Computed values

| Compound | Space group | Case | Functional | Remark | Result |
|---|---|---|---|---|---|
| PtPd3 | P-6m2 | - | HSEsol | - | density of states within about 0.2 eV of the Fermi level 1.366 states/eV per atom; mean Fermi velocity 3.556 10⁵ m/s |
| (110) Pd2LaGeSb surface | P4/nmm, no. 129 | 8.9 Å slab | PBEsol | - | surface energy 1.17 J/m² |
| Pt2TaS2Se4 | P3m1, no. 156 | neutral Ta-on-Pt antisite (next to 3 S and 3 Se), supercell size: 36 atoms | rVV10 | - | density of states within about 0.4 eV of the Fermi level 0.433 states/eV per atom |
| Sn2Ge3SiN8 | R3m, no. 160 | neutral Sn-site vacancy (6-fold site), supercell size: 28 atoms | r²SCAN | - | net spin moment of the cell 4 μB; largest spin moment on one atom 0.547 μB |
| Pt3Pd2Te | C2/m, no. 12 | - | vdW-DF3-opt2 | doubtful: the cell and its end members may not have kept one structure | energy of mixing from Pd5Te and Pt5Te in the C2/m structure -33.15 meV/atom |
| CoCrGe | P63/mmc, no. 194 | Si replacing Ge, substitution level 1/12 | SevenNet-l3i5 (machine-learned potential) | - | substitution energy -0.83 eV |
| AlInI4 | P21/m, no. 11 | - | HSEsol | - | calculated widest gap near the Fermi level 3.402 eV; calculated gap between filled and empty levels 3.402 eV |
| Ta3V | Fm-3m | (110) surface, 4.5 Å film | MVS | - | work function 4.72 eV |
| ZnPt9Sc2 | P4/mmm, no. 123 | - | WC | - | density of states within about 0.4 eV of the Fermi level 0.677 states/eV per atom |
| mercuric tungstate (HgWO4) | C2/c, no. 15 | Al replacing Hg, substitution level 1/4 | PBEsol | - | substitution energy -3.98 eV |
| In2Sb4Se4Te5 | - | Ti replacing Sb (site 2 of 4) in a sheet, substitution level 1/8 | BEEF-vdW | doubtful | work function 4.66 eV |
| Ti2HfC3 | I4/mmm, no. 139 | neutral C-site vacancy (next to 4 Hf and 2 Ti), supercell size: 30 atoms | HSE06 | - | density of states within about 0.4 eV of the Fermi level 0.135 states/eV per atom |